Q: What does LAK on r2SCAN geometries give for an O atom (bonded to 1 Ga and 3 Zn; 2.60 Å from the defect) at interstitial H (charge -1; as H on metal; nearest metals Zn at 1.6 Å, Zn at 1.7 Å, Zn at 2.0 Å, Zn at 2.7 Å and Zn at 3.4 Å) in amorphous ternary oxide containing gallium and zinc in a mole ratio of 1 to 2 (remark: such values missed their lab check; a learned potential made the glass; usually not the lowest form at this charge)?
A: The quadrupole coupling C_Q of ¹⁷O is -3.73 MHz.

Task: estimate the PW6B95-D3(BJ)//ωB97X-D3(BJ) result for the gas-phase oxidative addition Rh(hfac)(CO)2 + N2H4 → Rh(hfac)(NH2)2(CO)2 (hfac: hexafluoroacetylacetonate) (remark: the same calculation in ωB97M-V missed its lab check on transition metals' reaction enthalpies; a species has a lower, rearranged form).
Answer: reaction enthalpy at 298 K 34.7 kJ/mol

Task: estimate the transition-state theory on HSE06-D3(BJ)//r2SCAN+rVV10 result for the etch step *InF2 + HF(g) → *InF2-F + H (on 1 O), where F is shared with In and In (HF splitting its H-F bond; once the site has reacted with 2 HF) on bare (111) surface of cubic bixbyite In2O3 (cell area 1.78 nm²) (remark: not checked against measurements; a lower path may exist).
Answer: log10 of the rate of crossing the barrier in s⁻¹ (from the gas at 1 Torr, per free site, 600 °C) 0.1, log10 of the rate constant of crossing the barrier in s⁻¹ (from the adsorbed state, 25 °C) -15.2, log10 of the rate constant of crossing the barrier in s⁻¹ (from the adsorbed state, 250 °C) -3.3 and log10 of the rate constant of crossing the barrier in s⁻¹ (from the adsorbed state, 600 °C) 3.0

Task: estimate the r²SCAN result for amorphous Mo2C with one Mo atom replaced by P (site-averaged) (remark: not checked against measurements; a learned potential made the glass; some hops differ from the host atom's; sites were chosen for an easy hop of the host's atom).
Answer: binding energy to a neighbouring Mo vacancy (positive if they attract) -0.02 eV

Q: What does rev-vdW-DF2//r2SCAN+rVV10 give for the reaction O-H* + ZrBr4 → O-ZrBr3* + HBr (first ligand exchange) on hydroxylated m-HfO2(-111) (2.3 terminal OH nm⁻², 2.3 bridging OH nm⁻²) (cell area 1.31 nm²) (remark: not checked against measurements; includes a rearrangement of the surface; other bonds change too)?
A: The adsorption energy before reaction (negative if bound) is -2.58 eV.

Q: What does RPBE//rev-vdW-DF2 give for the reaction SiCl2F2* → SiCl2F* + F* on Si/Ti-terminated Ti5Si3(0001) (remark: the program warned about an electronic state; the barrier may be too low, as DFT didn't follow the whole path; it probably has a faster way to split)?
A: The activation barrier from the adsorbed reactant is 0.14 eV and the energy of the transition state relative to the gas-phase reactant is -0.83 eV.

Q: What does HISS give for interstitial O in monoclinic ZrO2 (P21/c) (net spin 0 μB at charge +2 and 1 μB at charge +1) (remark: a lower electronic state was found; one charge is never the lowest (negative U); the carrier changes its orbital on the way; such barriers missed their lab check, and real ones can be far lower)?
A: The Marcus capture barrier (electron capture at charge +2) is 0.12 eV.

Q: What does G0W0@ωB97X-D3(BJ)//ωB97X-D3(BJ) give for gaseous GeHF3 (name: trifluorogermane)?
A: The binding energy of occupied level 1 (counted from the highest, with levels of like energy grouped) is 14.7 eV, the binding energy of occupied level 2 (counted from the highest, with levels of like energy grouped) is 15.5 eV, the binding energy of occupied level 3 (counted from the highest, with levels of like energy grouped) is 16.1 eV, the binding energy of occupied level 4 (counted from the highest, with levels of like energy grouped) is 17.3 eV and the binding energy of occupied level 5 (counted from the highest, with levels of like energy grouped) is 17.5 eV.

Q: What does r2SCAN+rVV10//rev-vdW-DF2 give for SiCl4 on the Si-terminated IrSi(011) surface (axes b < a < c) with a precoverage of 7.6 Si per nm² (supercell area of 1.57 nm²) (remark: the same calculation in rev-vdW-DF2 missed its lab check on clean surfaces)?
A: The adsorption energy (negative if bound) is -0.45 eV and the change in adsorption energy from the clean surface (positive if weaker) is 0.08 eV.

Q: What does r²SCAN give for the H interstitial at SiO2/polar GaN interfaces (at 1.8 Å from interface 1 into amorphous SiO2 (GaN (0001), Ga face, against SiO2), q = +1: bonded to 1 O, q = -1: bonded to 1 Si, EF at the VBM of GaN, relative to the isolated H2 molecule) (remark: one site in one model; its depth differs with its charge; not checked against measurements)?
A: The formation energy (charge +1) is -1.19 eV.

Task: estimate the r2SCAN+rVV10 result for a ferroelectric Pca2_1 ZrO2(001) film sandwiched between Mo(110) electrodes under short-circuit conditions (8 cation planes thick, bcc Mo strained to fit the film, abrupt single-domain model, polarization counted from cubic fluorite, with 1/2 O removed and 1/2 N added for each outermost cation at its top interface, at the bottom electrode) (remark: this method missed its lab check; includes any change in the interface's bonding).
Answer: change in the electron barrier on polarization switching (pointing away from the electrode minus toward it) -0.04 eV and effective screening length -0.003 Å

Task: estimate the HSE result for an As atom occupying an In lattice site (AsIn) in zincblende indium(III) phosphide (F-43m, cubic) (charge +1, spin 1/2, about Td symmetry, nucleus: In with 4 P at 2.55 to 2.56 Å, 4.93 Å from the atom with the most spin, mean of 6 alike) (remark: the isotropic part lacks core polarization).
Answer: principal ¹¹⁵In hyperfine value (smallest in size) 3.92 MHz, principal ¹¹⁵In hyperfine value (middle in size) 4.01 MHz and principal ¹¹⁵In hyperfine value (largest in size) 4.34 MHz

Q: What does r²SCAN give for Hf on Si's site next to Mg on Si's site in α-quartz SiO2 (P3221) (in its lowest form at each charge) (remark: the pair may not be bound; not checked against measurements)?
A: The relaxation volume (charge -2, Fermi level at the valence band top) is 35.0 Å³, the relaxation volume (charge -2, Fermi level at the conduction band bottom) is 5.2 Å³, the slope of the formation energy with tensile biaxial strain in the (001) plane (charge -2, Fermi level at the valence band top) is -176 meV/%, the slope of the formation energy with tensile strain under uniaxial stress along [100] (charge -2, Fermi level at the valence band top, minimum over orientations) is -112 meV/% and the slope of the formation energy with tensile strain under uniaxial stress along [100] (charge -2, Fermi level at the valence band top, maximum over orientations) is -32 meV/%.

Q: What does optB86b-vdW on r2SCAN geometries give for Os migration by the vacancy mechanism in Ti3SiC2 (P63/mmc) (on Si's site, paired with a vacancy of Si) (remark: not checked against measurements; the host rearranges differently round the pair and the lone vacancy)?
A: The solute-vacancy binding energy (positive if they attract) is 0.06 eV.

Task: estimate the GGA-PBEsol result for the band of the Ti-O stretch of O bonded to Hf and two Ti (mixed with the symmetric Hf-O stretch of O bonded to Hf and two Ti; one mode per cell) at the reacting site after the step HfCl4 → HfCl3* + Cl* on pristine anatase TiO2(101) surface (1.2 nm² surface cell) (remark: not checked against measurements; the product may have lower forms).
Answer: infrared intensity (per cell, field normal to the surface) 130 km/mol

Q: What does RPBE//r2SCAN+rVV10 give for the reaction N-AlMeCl* + H → N-AlMe* + HCl (ligand's removal by a hydrogen atom; following N-H* + AlMe2Cl → N-AlMeCl* + CH4; the grafted Al is bonded to one N and one NH2 of the surface) on AlN(10-10) passivated with one NH2 group per top-layer Al and one H atom per top-layer N (cell area 0.93 nm²) (remark: not checked against measurements)?
A: The adsorption energy before reaction (negative if bound) is 0.00 eV, the reaction energy (from the separated reactants to the separated products) is 0.39 eV and the reaction energy (from the separated reactants to the adsorbed products, before desorption) is 1.05 eV.